{"compound": "cubic I6 In2 Sc1 Tl1", "space_group": "Fm-3m", "system": "at 8 GPa", "method": "PBEsol", "cell volume per atom [Å3/atom]": 33.8}
{"compound": "rhombohedral F12 Li4 Pd1 Pt1", "space_group": "R-3m", "method": "PET-MAD-S 1.6 (machine-learned potential)", "E_f [eV atom⁻¹]": -2.11}
{"compound": "monoclinic Ag3 P7 Sn1", "space_group": "P2_1/m", "method": "PBE+D3(BJ)", "remark": "doubtful: it includes the strain energy of another functional's geometry", "E_f [eV atom⁻¹]": -0.06}
{"compound": "BaSrTi2S6", "space_group": "P-6m2", "method": "PET-OMAD-S (machine-learned potential)", "lowest optical phonon frequency at Γ (imaginary shown as negative) [1/cm]": -87.53}
{"compound": "TaNbO5", "space_group": "Pmn21", "system": "-1.5% biaxial strain in the (010) plane", "method": "PET-MAD-S 1.6+D3(BJ) (machine-learned potential)", "strain energy [meV atom⁻¹]": 7.801, "average in-plane normal stress (+ tensile, − compressive) [GPa]": -6.093}
{"compound": "tetragonal Hf2 Zn1", "space_group": "I4/mmm", "method": "PET-MAD-S 1.6 (machine-learned potential)", "cell volume per atom [Å3/atom]": 19.4}
{"compound": "monoclinic C3 Hf2 Si1", "space_group": "Cm", "system": "at the lattice parameters of Ge2SiC3", "method": "PBEsol", "mean nearest-neighbour (NN) spacing [Å]": 1.872, "average distance from the Hf site to the atoms in its nearest-neighbour shell [Å]": 2.333}
{"compound": "hcp Cu", "space_group": "P6_3/mmc", "system": "biaxially strained by -2% in the (0001) plane", "method": "EAM (force field)", "strain energy [meV atom⁻¹]": 8.284, "average in-plane normal stress (+ tensile, − compressive) [GPa]": -5.891}